Computed values

HSE06 run on interstitial O in amorphous Ga-Zn oxide (Ga:Zn = 2:1), at a site where it rests at charge 0 as a peroxide ion, with O bonded to Ga at 1.89 Å, Ga at 2.00 Å, Zn at 2.45 Å, and O bonded to Zn at 1.97 Å, Ga at 2.07 Å, Fermi level at the conduction band minimum, against ½O2 (remark: a learned potential made the glass; not checked against measurements, and a related check on crystals missed; one site in one model) finished: formation energy (charge 0) = 1.13 eV, formation energy (charge -2) = -1.73 eV